Task: estimate the DFT-LDA result for Mn<sub>6</sub>SnBi (#187).
Answer: mean density of states in a window of roughly ±0.2 eV centred on E<sub>F</sub> 1.010 states/eV per atom, near-E<sub>F</sub> spin polarization -3.45 % and largest on-site spin moment 2.123 μ_B